Simulation summary

When intermetallic BaPdIn$_2$ (Cmcm, no. 63) is calculated with r²SCAN, the volume is 27.3 Å³ per atom.
We ran r²SCAN on intermetallic Sr$_5$Pt$_2$Ga$_5$ (C2/m, no. 12) and found that its calculated VBM–CBM gap is 0.00 eV.